We ran r²SCAN on InAlW2O8 in P-3m1 and found that its highest zone-centre vibrational wavenumber excluding the longitudinal-optical (LO) shift is 1043 cm-1, its Raman shift of the strongest line from 120 to 400 cm⁻¹ is 378 cm-1, its Raman efficiency of the most intense line between 120 and 400 cm⁻¹ is 174.6 10⁻⁹ per cm and steradian, its Raman efficiency summed over all non-longitudinal modes between 120 and 400 cm⁻¹ is 358.3 10⁻⁹ per cm and steradian and its area of the most intense Raman band in the 120–400 cm⁻¹ range as a percentage of the full-spectrum area is 29 %.

When PbBrCl3 in P21/m is calculated with HSE06, the calculated smallest valence-to-conduction band separation at the same k-point is 2.98 eV.

We ran G0W0 from r²SCAN on Cd1 K1 O6 Sb3 in R3, No. 146 and found that its smallest direct quasiparticle gap from G0W0 on top of r2SCAN is 3.03 eV and its r2SCAN-based G0W0 direct–fundamental gap difference is 0.00 eV.

We ran r²SCAN+rVV10 on RbCl5 in Fmm2 and found that its heat of formation is -0.90 eV per atom.